## TiN (Fm-3m, cubic), open step along [11-2] on the Ti-ended (111) surface, (375) vicinal surface, unreconstructed, single-layer step, terrace 7.4 Å, lowest-energy edge termination in PBEsol at midway chemical potentials, lowest-coordinated atom Ti with 3 neighbours, nonstoichiometric with +1 N per period w.r.t. bulk and terraces
r²SCAN+rVV10 on rescaled PBEsol geometries results
remark: run without spin, though a magnetic state lies lower; such dipoles came out smaller than the few measured ones
dipole moment per step-edge period μ_step (positive for a work function decrease): 0.949 D